RPBE run on Cu grain-boundary diffusion in the (20-21)[1-210] symmetric tilt GB of HCP Ru (remark: the same calculation in r2SCAN missed its lab check) finished: diffusion activation energy along [1-210], including any defect formation = 2.90 eV, diffusion activation energy along [10-1-4], including any defect formation = 4.15 eV, change in diffusion activation energy from bulk to boundary (direction of lowest activation energy) = -1.54 eV, Ea,gb(min) − Ea,bulk + ΔE_seg = -2.10 eV
ωB97X-D3(BJ) run on homogeneous gas-phase protolytic reaction between Ti(CH3O)3I and CH3OH producing Ti(CH3O)4 and HI finished: length of the reacting Ti–I bond in the first reactant = 2.59 Å, MBO(Ti–I) for the reacting bond in the first reactant = 0.97, atomic charge of Ti in the first reactant from Hirshfeld population analysis = 0.55 e, H–O bond length (reacting bond, second reactant) = 0.96 Å, second-reactant Mayer bond order for the H–O bond that undergoes reaction = 0.98
HSE06 on r²SCAN+rVV10 geometries run on 2H-MoS2 (space group P63/mmc) doped with 2.3×10²¹ cm⁻³ tellurium occupying 6.25% of the sulfur sites, bulk layered crystal, periodic array of neutral dopants, at the undoped r2SCAN+rVV10 lattice, no spin-orbit coupling (remark: not checked against measurements; other states lie between the host-like edges) finished: calculated gap between occupied and unoccupied bands of the doped supercell at the sampled k-points = 1.293 eV
rev-vdW-DF2 run on surface reaction CNH* → CN* + H* over η2-CuAl(001) (Al/Cu termination, b < c < a setting) (remark: this method missed its lab check) finished: energy barrier for the surface reaction from the adsorbed initial state = 0.88 eV